According to r2SCAN with HSE06 band edges + a polaron self-interaction correction, a Gd-on-Zr substitution (Gd$_{Zr}$) in hafnium zirconate (P-1) (an ordered alloy, in the growth that favours it most, with chemical potentials relative to the elements of -7.92 eV for Gd and -9.04 eV for Zr) (remark: the guest's 4f shell is frozen; not checked against measurements) has a formation energy in the 0 charge state with the Fermi level at the valence band maximum of 2.07 eV.
According to r2SCAN with HSE06 band edges, K on C's site in 4H-SiC (P63mc) (on the 2b site with 4 Si neighbours at a mean 1.88 Å, in the growth that favours it most, with chemical potentials relative to the elements of -0.28 eV for K and -0.59 eV for C) (remark: a lower state may be missing; not converged with the cell's size; an unsure finite-size correction; not checked against measurements) has a formation energy in the +4 charge state with the Fermi level at the valence band maximum of 6.11 eV and a formation energy in the +3 charge state with the Fermi level at the valence band maximum of 7.14 eV.
According to r2SCAN with HSE06 band edges + a hydrogenic model with r2SCAN's band mass, a Ba-on-Cu substitution (Ba$_{Cu}$) in cuprite (dicopper oxide) (in the growth that favours it most, with chemical potentials relative to the elements of -4.32 eV for Ba and 0 eV for Cu) (remark: not converged with the cell's size; not checked against measurements) has a formation energy in the 0 charge state with the Fermi level at the valence band maximum of 2.57 eV.
At the HSE06 hybrid DFT level, interstitial Ni in Si2ON2 (Cmc21) (with the pure elements as reservoirs) (remark: a lower state may be missing; a hybrid suits this metal reservoir poorly; not checked against measurements) shows a formation energy in the -2 charge state with the Fermi level at the valence band maximum of 13.41 eV.
According to HSE06 hybrid DFT, an Al interstitial defect (Al$_{i}$) in cubic yttrium(III) oxide (with the pure elements as reservoirs) (remark: a lower state may be missing; not checked against measurements) has a formation energy in the -1 charge state with the Fermi level at the valence band maximum of 9.62 eV.
At the r2SCAN with HSE06 band edges level, C on O's site in hexagonal La2O3 (P-3m1) (on the 1a site with 6 La + 6 O neighbours at a mean 2.94 Å, in the growth that favours it most, with chemical potentials relative to the elements of -0.39 eV for C and -6 eV for O) (remark: an unsure finite-size correction; not checked against measurements) shows a formation energy in the +6 charge state with the Fermi level at the valence band maximum of -11.87 eV and a formation energy in the +5 charge state with the Fermi level at the valence band maximum of -9.43 eV.
At the r2SCAN+rVV10 with HSE06 band edges level, a Ga-on-Bi substitution (Ga$_{Bi}$) in rhombohedral bismuth(III) telluride (in the growth that favours it most, with chemical potentials relative to the elements of -0.58 eV for Ga and -0.3 eV for Bi) (remark: not checked against measurements) shows a formation energy in the 0 charge state with the Fermi level at the valence band maximum of 0.63 eV, a formation energy in the -1 charge state with the Fermi level at the valence band maximum of 1.32 eV, a formation energy in the -2 charge state with the Fermi level at the valence band maximum of 2.00 eV and a formation energy (E$_{F}$ = E$_{g}$/2) of 0.63 eV.
According to r2SCAN with HSE06 band edges, As on Cd's site in zinc-blende CdS (F-43m) (in the growth that favours it most, with chemical potentials relative to the elements of 0 eV for As and -1.28 eV for Cd) (remark: an unsure finite-size correction; not checked against measurements) has a formation energy in the +3 charge state with the Fermi level at the valence band maximum of -0.51 eV.